Simulation summary

[r²SCAN] interstitial Sn atom in amorphous hydrogenated silicon carbonitride, a-SiCN:H, containing 39 at.% H, for q = 0, averaged over cells with only the lowest-energy site of each counted (remark: this method missed its lab check; the glass is a bond-switching model): separation of the tin atom from its closest neighbor = 2.09 angstrom
[GGA-PBEsol] Al (Fm-3m), Sn on Al's site at the 1/2⟨110⟩ 60° dislocation, Burgers vector 1/2⟨110⟩, line along ⟨110⟩, glide plane (111), one defect per 8.5 Å of line: dNN(Sn) at the dislocation core = 2.86 angstrom, Löwdin charge on Sn at the dislocation core = 0.16 e, distance of the lowest-energy site from the dislocation core centre = 2.8 angstrom, Voronoi excess volume of its most favourable core site before segregation = 8.2 %